Computed values

Er4SiTe3 (Cmmm) by DFT-r2SCAN => bulk modulus B0 68 GPa
cubic Ti3Sb by DFT-r2SCAN => bulk modulus B0 120 GPa
Sr4Os6O19 (I23) by DFT-r2SCAN => bulk modulus B0 135 GPa
Ti15NbN16 (Im-3m) by DFT-r2SCAN => bulk modulus B0 299 GPa
CdIn4P4Se (R3m) by DFT-r2SCAN => bulk modulus B0 65 GPa
Ba3Sn4Bi (Cmcm) by r2SCAN+rVV10 => bulk modulus B0 34 GPa
Co6AlGe (P4/mmm) by DFT-PBEsol => bulk modulus B0 212 GPa
GdBiSe3 (R3m) by r2SCAN+rVV10 => bulk modulus B0 34 GPa
Y2PbO (P4/nmm) by DFT-r2SCAN => bulk modulus B0 83 GPa
Ti5Ge3 (P6_3/mcm) by DFT-r2SCAN => bulk modulus B0 139 GPa
Ca7GeRu16O48 (Cm) by DFT-PBEsol => bulk modulus B0 87 GPa
KCuZrS3 (Cmcm) by r2SCAN+rVV10 => bulk modulus B0 47 GPa